First-principles data

According to r²SCAN-D4/SMD//B3LYP-D4, the aqueous oxidation of the Si-H bond of Si(OSiH3)3-H (a cluster model of silicon's native oxide) by H2O2 with HF (3 extra explicit H2O, preassociated etchant at 1 mol/L, multistep oxidation) (remark: this method missed its lab check; in ωB97M-V/SMD it lies below a neighboring minimum, so is no barrier from that side) has a Gibbs energy of the first transition state relative to the separated reactants (Si-O forms and H transfer, 25 °C) of 66.5 kJ/mol.